According to r2SCAN+rVV10//rev-vdW-DF2, the dissociation of adsorbed TiHF into adsorbed TiF and H on the N/Ti-terminated TiN(100) surface (remark: the same calculation in rev-vdW-DF2 missed its lab check) has an activation barrier from the adsorbed reactant of 1.75 eV.

At the HSE level, antisite Zn on the Ga sublattice paired with Sn incorporated on the In sublattice (Zn<sub>Ga</sub>–Sn<sub>In</sub>) in Ga1 In1 O4 Zn1 (space group P2/m) (Ga and Zn ordered in rows, charge +1, spin 1/2, on the In site with 6 O at a mean 2.19 Å, about Cs symmetry, nucleus: In with 6 O at 2.15 to 2.25 Å, 3.14 Å from the atom with the most spin) (remark: the isotropic part lacks core polarization) shows a principal ¹¹⁵In hyperfine value (smallest in size) of -12.9 MHz, a principal ¹¹⁵In hyperfine value (middle in size) of -13.0 MHz and a principal ¹¹⁵In hyperfine value (largest in size) of -14.2 MHz.

According to ωB97M-V//ωB97X-D3(BJ), the gas-phase ligand exchange TaBr5 + AlI3 → TaBr4I + AlBrI2 (remark: not checked against measurements) has a reaction enthalpy at 298 K of 2.4 kJ/mol, a Gibbs energy of reaction at 100 °C and 1 bar of -4.2 kJ/mol, a Gibbs energy of reaction at 200 °C and 1 bar of -6.0 kJ/mol, a Gibbs energy of reaction at 300 °C and 1 bar of -7.7 kJ/mol and a Gibbs energy of reaction at 400 °C and 1 bar of -9.4 kJ/mol.

According to ωB97M-V/SMD//B3LYP-D4, acid hydrolysis of the Si–O bond in the SiO<sub>2</sub> cluster model Si(OH)<sub>2</sub>F-OSiH<sub>3</sub> by aqueous H<sub>3</sub>O⁺ (1 further explicit water, etchant at 1 mol/L, associative path) (remark: this method missed its lab check; a structure keeps a stray imaginary mode; with so few waters the separated reactants lie too high, so the etchant seems too reactive) has a Gibbs energy barrier at 25 °C (largest rise from the reactants or any minimum reached first) of 81.3 kJ/mol, a log10 of the Eyring rate per bond in s⁻¹ (25 °C, 1 mol/L of etchant) of -1.4 and a log10 of the second-order Eyring rate constant per bond in L mol⁻¹ s⁻¹ (25 °C, dilute limit) of -1.4.

At the PBE0-D3(BJ)//ωB97X-D3(BJ) level, the gas-phase dissociative electron attachment e⁻ + RuMeF3 → RuMeF2 + F⁻ (remark: not checked against measurements; a ground state's spin is unsure) shows a thermochemical threshold energy at 0 K of -0.02 eV.

According to ωB97M-V//r2SCAN+rVV10, the reaction SiH2CH3* → SiH* + CH4(g) (elimination from an adsorbed fragment; the group's CH3 leaves with one of its own H atoms) at the two atoms of one dimer (Ge-SiH2CH3 and Ge-H) on otherwise H-passivated Si(001)-2×1 surface (periodic surface cell, 2.36 nm²) (remark: not checked against measurements) has an activation barrier of 2.96 eV and a reverse barrier (from the adsorbed products) of 1.26 eV.

At the harmonic transition-state theory on rev-vdW-DF2 level, the reaction AlH(CH3)2F* → AlH(CH3)F* + CH3* on Al-terminated RuAl(100) (remark: this method missed its lab check on barriers; an earlier saddle may be higher) shows a log10 of the forward rate constant in s⁻¹ (200 °C) of 6.0, a log10 of the forward rate constant in s⁻¹ (300 °C) of 7.2, a log10 of the forward rate constant in s⁻¹ (400 °C) of 8.0 and a log10 of the backward rate constant in s⁻¹ (300 °C, per site at unit coverages) of 6.3.

At the RPBE level, the jump of one matrix silicon atom into an adjacent vacant silicon site in Si2 V1 (space group P6<sub>2</sub>22) (jump distance 2.65 Å, fractional displacement (0.33, -0.35, 0)) (remark: not checked against measurements) shows an energy barrier of 0.54 eV.

According to optB88-vdW//rev-vdW-DF2, the bond scission step SiH<sub>2</sub>Cl<sub>2</sub>* → SiH<sub>2</sub>Cl* + Cl* on the Co/Si-terminated (100) facet of CoSi decorated with Co adatoms at 20.5 nm⁻² (cell cross-section 1.17 nm^2) (remark: the same calculation in rev-vdW-DF2 missed its lab check on clean surfaces' barriers; an adsorbed state may be short-lived; the saddle is mainly another motion than the bond's breaking; further bonds break past the saddle) has a reverse activation barrier from the separately adsorbed products of 2.23 eV.

At the r2SCAN+rVV10 level, hydroxylated bixbyite Y<sub>2</sub>O<sub>3</sub>(111) (3.1 bridging OH per nm²) with adsorbed HF (intact molecule, surface coverage 0.52 nm^-2) (remark: at best metastable, as a reacted form is lower in r2SCAN+rVV10; a bond of the surface opens) shows a deformation energy of the surface of 0.40 eV, a deformation energy of the adsorbate of 0.19 eV, an interaction energy of the deformed adsorbate and surface of -1.18 eV, a nonlocal dispersion term of the adsorption energy of -0.06 eV, a zero-point energy change on adsorption of 0.07 eV and a highest harmonic wavenumber of the adsorbate of 2418 cm-1.

According to r2SCAN-D4//ωB97X-D3(BJ), gaseous SiHClI2 (name: chlorodiiodosilane) (remark: not checked against measurements) has an adiabatic ionization energy (the cation is rearranged) of 9.21 eV, an adiabatic electron affinity of 1.49 eV and an anion vertical detachment energy of 2.66 eV.

At the LAK level, antiperovskite Ni<sub>3</sub>InN (after r2SCAN structural relaxation) shows a product ρλ of resistivity and mean free path (constant mean free path) of 20.8 ×10⁻¹⁶ Ω m².

At the HSE level, interstitial H near the interface of SiO2 on the polar faces of 4H-SiC (model 3) (5.0 Å into the 4H-SiC from interface 1, the Si face, (0001), of 4H-SiC against SiO2, bonded to 1 C + 1 Si at charge +1, bonded to 4 Si at charge -1, Fermi level at the VBM of 4H-SiC, against H2 molecules) (remark: one site in one model; not checked against measurements) shows a formation energy (charge +1) of 0.45 eV and a formation energy (charge 0) of 3.01 eV.

According to r2SCAN-D4//ωB97X-D3(BJ), the gas-phase dissociative ionization e⁻ + RhMeF → RhMe⁺ + F + 2 e⁻ (remark: not checked against measurements) has a thermochemical threshold energy at 0 K of 11.97 eV.

According to HSE06 on r2SCAN geometries, an O atom (bonded to 1 Ga and 3 Zn; 3.43 Å from the defect) at an O vacancy holding one H (charge -1; as H on metal; the missing O was bonded to 4 Zn; nearest metals Zn at 1.5 Å, Zn at 1.7 Å, In at 2.1 Å, Zn at 2.7 Å and Zn at 3.3 Å) in amorphous 1:1:4 indium-gallium-zinc oxide (remark: such values missed their lab check; a learned potential made the glass; it may ionize in a larger cell; metals trap two of the electrons, and in HSE06 such forms are almost never as stable as charge +1) has a quadrupole coupling C_Q of ¹⁷O of -2.35 MHz.

According to LAK on r2SCAN geometries, c-Ge (Fd-3m) at a substitutional P doping level of 2.0×10²⁰ cm⁻³ (atomic fraction 0.463%) (neutral dopants on a regular lattice, r2SCAN cell of the dopant-free crystal, SOC off, L valley used for the CBM) (remark: the same calculation in HSE06 missed its lab check) has a computed change in the band gap (undoped host with as many electrons in jellium) of -0.003 eV.

At the r2SCAN-D4//ωB97X-D3(BJ) level, the gas-phase dissociative electron attachment e⁻ + TiCl3(StBu) → TiCl2(StBu)⁻ + Cl (remark: not checked against measurements) shows a thermochemical threshold energy at 0 K of 2.75 eV.

At the ωB97X-D3(BJ) level, the exchange of ligands between MoOF<sub>4</sub>(g) and SiH<sub>3</sub>N(CH<sub>3</sub>)<sub>2</sub>(g) producing MoO(N(CH<sub>3</sub>)<sub>2</sub>)F<sub>3</sub>(g) and SiH<sub>3</sub>F(g) shows a Mo-N distance (new bond in the first product) of 1.87 Å, a Mo-N Mayer bond order (new bond in the first product) of 1.21, a Hirshfeld charge on the Mo in the first product of 0.99 e, a Si-F distance (new bond in the second product) of 1.61 Å, a Si-F Mayer bond order (new bond in the second product) of 1.06 and a Hirshfeld charge on the Si in the second product of 0.43 e.

According to HSE06 (partly with r2SCAN force constants) + T-matrix and Boltzmann transport, B incorporated on the P sublattice (B<sub>P</sub>) in cubic AlP (charge state -2, free-carrier scattering neglected, defect concentration 1 × 10²⁰ cm⁻³, T = 300 K, RTA) (remark: the same calculation in r2SCAN missed its lab check on dopants that give free carriers; the defect's scattering is probably a little low) has a phonon frequency (below which 50% of the heat is carried) of 2.7 THz and a phonon mean free path (below which 50% of the heat is carried) of 300 nm.

According to rev-vdW-DF2, solid Zr(C6H10NO2)2(OtBu)2 (C6H10NO2 has SMILES CC([O-])=CC(=O)N(C)C) (hypothetical molecular crystal, C2/c, primitive cell containing 2 f.u., structure prototype: the Ti analog) (remark: this method missed its lab check on differences between like compounds) has a change in zero-point energy on sublimation of -6.1 kJ/mol.

According to transition-state theory on HSE06-D3(BJ)//r2SCAN+rVV10, tricarbonyl(trimethylenemethane)ruthenium adsorbed on a full inhibitor layer of acetylacetone (enol) (bound by Hacac + OH* → C5H7O2* + H2O; 2.8 per nm²) on Co native oxide surface model: wurtzite CoO(0001), 5.7 OH/nm², all bridging (simulation cell cross-section 1.40 nm²) (remark: not checked against measurements; with estimated vibrations) has a log10 of the rate constant of molecular desorption in s⁻¹ (150 °C) of 12.6.

At the PBE0-D3(BJ) on r2SCAN+rVV10 geometries level, one HCl molecule in amorphous SiO2 with one OH group to six Si (modelled as Si36O75H6) (at one cell's bottleneck, in a ring of 10 Si and 10 O atoms, centred 2.24 Å from the nearest atom of the undisturbed glass, closest contact H to O 2.12 Å) (remark: not checked against measurements; the glass is a bond-switching model) shows a barrier to permeation (highest point of the easiest path through the glass, relative to the free gas) of 0.49 eV and a barrier to diffusion (highest point of the easiest path through the glass, relative to the lowest site) of 0.95 eV.

According to r2SCAN+rVV10, a neutral Sb atom on Si's site in strained H:Si(001)-2×1 (ε<sub>∥</sub> = −1.5%) (slab area 2.29 nm² per cell) (remark: a state is metallic, and so sensitive to the k-mesh) has a mean length of the Sb atom's bonds to the host (in the ninth atomic layer) of 2.54 Å.

At the PBE0-D3(BJ) on r2SCAN+rVV10 geometries level, one H2O molecule in borophosphosilicate glass (Si<sub>28</sub>B<sub>6</sub>P<sub>4</sub>O<sub>75</sub>, B:P:Si = 3:2:14) (at the diffusion bottleneck of one supercell, ring containing 7 Si, 1 B, 3 P and 11 O, centred 2.12 Å from the nearest atom of the undistorted network, closest approach H···O 1.80 Å) (remark: not checked against measurements; the glass is a bond-switching model) shows a barrier to permeation (highest point of the easiest path through the glass, relative to the free gas) of -0.06 eV and a barrier to diffusion (highest point of the easiest path through the glass, relative to the lowest site) of 0.94 eV.

At the LAK on r2SCAN geometries level, an O atom (bonded to 1 In, 1 Ga and 2 Zn; 3.12 Å from the defect) at interstitial H (charge +1; as a hydroxyl; nearest metals Zn at 2.6 Å, In at 2.6 Å, In at 2.8 Å, Zn at 2.8 Å and Ga at 3.0 Å) in amorphous 1:1:2 indium-gallium-zinc oxide (remark: such values missed their lab check; a learned potential made the glass) shows a quadrupole coupling C_Q of ¹⁷O of 2.02 MHz.

At the GGA-PBEsol level, Cr-substituted AlN in the zinc blende structure, with a Cr cation site fraction of 25% (zero stress, one Al<sub>36</sub>Cr<sub>12</sub>N<sub>48</sub> special quasirandom structure (SQS)) (remark: not checked against measurements; a structure has almost no gap, so the k-mesh may be too coarse; an electronic state is unsure) shows an energy relative to the wurtzite phase of -14.4 meV per formula unit.

According to PBE0-D3(BJ)//ωB97X-D3(BJ), the gas-phase dissociative ionization e⁻ + GeCl(OEt) → GeCl⁺ + OEt + 2 e⁻ (remark: not checked against measurements; a structure keeps a stray imaginary mode) has a thermochemical threshold energy at 0 K of 11.15 eV.

At the ωB97M-V//ωB97X-D3(BJ) level, the OH⁻ + BO fragmentation channel in DEA to gaseous BO(OH) (remark: not checked against measurements) shows a thermochemical threshold energy at 0 K of 4.51 eV.

At the r²SCAN level, a Ga atom (neighbours O at 1.81, 1.84, 1.85 and 1.87 Å; nearest metal Zn at 3.07 Å; 2.66 Å from the defect) at interstitial H (charge 0; as H on metal; nearest metals Ga at 1.7 Å, Ga at 2.7 Å, In at 2.9 Å, Ga at 3.0 Å and Ga at 3.1 Å) in amorphous 1:2:1 indium-gallium-zinc oxide (remark: a learned potential made the glass; this form is never the stable one in HSE06) shows a net s spin on the atom (in its PAW sphere) of -0.002 electrons, a net p spin on the atom (in its PAW sphere) of -0.003 electrons and a net d spin on the atom (in its PAW sphere) of 0.001 electrons.

At the LAK on r2SCAN geometries level, an O atom (bonded to 3 Ga at 1.88 to 2.02 Å) in amorphous 1:4:1 indium-gallium-zinc oxide (quenched structure 1, no defects) (remark: such values missed their lab check; a learned potential made the glass) shows a quadrupole coupling C_Q of ¹⁷O of 4.21 MHz.

According to ωB97M-V//ωB97X-D3(BJ), the fragmentation of gaseous ZrO<sub>2</sub>⁺ to ZrO⁺ and a neutral O atom (remark: not checked against measurements) has a dissociation energy at 0 K of 4.09 eV.

According to DD-PBE0 on HSE06 geometries, Ti incorporated on the Sn sublattice (Ti<sub>Sn</sub>) in rutile SnO<sub>2</sub> (space group P4<sub>2</sub>/mnm) (charge +1, spin 1/2, about C2v symmetry, nucleus: Ti with 6 O at 1.85 to 2.21 Å, part of the defect, 2.21 Å from the atom with the most spin) (remark: not checked against measurements) has a quadrupole coupling eQVzz/h of ⁴⁷Ti of -23.4 MHz.